We ran r²SCAN+rVV10 on Sn1 Sr2 Te3 (space group #71) and found that its occupied Te 5p band center relative to the valence band maximum is -1.76 eV.
When C12H18Br2N2O2 (space group #2) is calculated with HSE, the calculated minimum direct energy gap is 2.69 eV and the calculated Eg^SOC is 2.59 eV.
When CsPb3Br7 (space group C2/m) is calculated with r²SCAN+rVV10, the main component Vzz of the EFG tensor at Cs is -7.70 ×10²¹ V/m², the asymmetry parameter of the electric field gradient at Cs is 0.16, the magnitude of CQ(Cs) is 0.638 MHz and the frequency of the uppermost Cs NQR line is 0.136 MHz.
When Ca2 Co1 Ga4 Ir3 (space group #115) is calculated with r²SCAN, the elastic tensor component C11 is 146 GPa, the elastic tensor component C12 is 77.3 GPa, the elastic tensor component C13 is 115 GPa, the elastic tensor component C33 is 156 GPa, the elastic tensor component C44 is 31.8 GPa and the elastic tensor component C66 is 29.3 GPa.
We ran r²SCAN on S3 Sb1 Sr1 (space group #62) and found that its ωp is 2.15 eV, its r.m.s. Fermi speed is 4.05 ×10⁵ m/s, its interconnect figure of merit ρλ is 45.8 ×10⁻¹⁶ Ω m², its minimum unscreened plasma frequency is 1.40 eV, its maximum plasma energy ħω_p is 2.61 eV and its resistivity scaling figure of merit ρλ for the best axis is 31.8 ×10⁻¹⁶ Ω m².
When Sr2CaPuO6 (space group P21/c) is calculated with r²SCAN+U, the net magnetization is 0.20 μB/atom.
We ran r²SCAN+rVV10 on Br1 Cu1 I3 In1 (space group #1) and found that its magnitude of CQ(In) is 21.3 MHz, its frequency of the uppermost In NQR line is 3.50 MHz, its main component Vzz of the EFG tensor at Br is 31.4 ×10²¹ V/m², its asymmetry parameter of the electric field gradient at Br is 0.69, its magnitude of CQ(Br) is 234 MHz and its frequency of the uppermost Br NQR line is 126 MHz.
We ran r²SCAN+U on Ca2 Mo1 O6 Ta1 (space group #14) and found that its n(Mo 4d) per atom summed over filled states is 4.1, its occupied Mo 4d band center relative to the valence band maximum is -2.95 eV, its n(Ta 5d) per atom summed over filled states is 2.4, its occupied Ta 5d band center relative to the valence band maximum is -5.22 eV, its n(O 2p) per atom summed over filled states is 5.1 and its occupied O 2p band center relative to the valence band maximum is -3.79 eV.
We ran HSE on Al1 Cr3 Fe1 Mg1 O8 (space group #1) and found that its calculated energy gap is 3.25 eV.
When Ca3 Ge8 Ir3 (space group #12) is calculated with r²SCAN, the unscreened free-carrier plasma energy ħω_p is 2.61 eV, the lowest unscreened intraband plasma energy over electric-field directions is 2.28 eV, the lowest-energy plasmon is 17.09 eV, the −ε1/ε2 at 633 nm is 0.03, the solar energy absorption of an opaque layer is 41 % and the visible light transmission (VLT) through a 10 nm film is 23 %.
We ran r²SCAN on Ge1 Ir1 La1 (space group #62) and found that its mean atomic volume is 20.8 Å^3/atom.
When Bi1 Pt2 Y2 (space group #127) is calculated with r²SCAN, the Y 4d partial density of states at the Fermi level per eV per Y atom is 0.48, the Pt 5d partial density of states at the Fermi level per eV per Pt atom is 0.14, the Bi 6s partial density of states at the Fermi level per eV per Bi atom is 0.044 and the Bi 6p partial density of states at the Fermi level per eV per Bi atom is 0.40.
When NbAs (space group Cmcm) is calculated with r²SCAN, the Nb 4d partial density of states at the Fermi level per eV per Nb atom is 0.68, the As 4s partial density of states at the Fermi level per eV per As atom is 0.013 and the As 4p partial density of states at the Fermi level per eV per As atom is 0.096.
When Cs2 Fe1 H6 Na1 (space group #164) is calculated with r²SCAN, the average QTAIM atomic volume of Cs is 42.2 Å³, the average QTAIM atomic volume of Na is 10.3 Å³, the average QTAIM atomic volume of Fe is 11.5 Å³ and the average QTAIM atomic volume of H is 12.9 Å³.
We ran r²SCAN on La2 Ni1 S5 Sc1 (space group #36) and found that its magnitude of CQ(Sc) is 13.5 MHz and its frequency of the uppermost Sc NQR line is 2.72 MHz.
We ran r²SCAN on Pd2 Si2 Sr1 (space group #70) and found that its Sr 4d partial density of states at the Fermi level per eV per Sr atom is 0.53, its Pd 4d partial density of states at the Fermi level per eV per Pd atom is 0.29 and its Si 3p partial density of states at the Fermi level per eV per Si atom is 0.55.